First-principles data

compound, case, method, remark, piezoelectric modulus e31 [C/m²], piezoelectric modulus e32 [C/m²], piezoelectric modulus e15 [C/m²], piezoelectric modulus e24 [C/m²]
"Si-substituted Pca2₁ HfO₂, 6.25% of cation sites", "(001) layer strained biaxially by -3%, random alloy modelled by a single Hf₃₀Si₂O₆₄ SQS, no domain walls, long axis as 1 and polarization direction as 3, fluorite taken as the nonpolar reference", r2SCAN+rVV10, not checked against measurements, -0.73, -1.62, 0.03, 0.83
polar orthorhombic (Pca21) Hf0.5Zr0.5O2 with Sm on 12.5% of the cation sites and compensating vacancies on 3.12% of the O sites, "stress-free, one quasi-random Hf14Zr14Sm4O62 cell, single domain, axis 1 the long one and 3 along the polarization as counted from fluorite", r2SCAN+rVV10, not checked against measurements; the polar phase is strongly distorted, 0.10, -0.49, 0.25, 0.81
polar orthorhombic (Pca21) HfO2 with Ti on 18.8% of the cation sites, "stress-free, one quasi-random Hf26Ti6O64 cell, single domain, axis 1 the long one and 3 along the polarization as counted from fluorite", r2SCAN+rVV10, not checked against measurements, -3.69, -2.45, -0.79, 0.70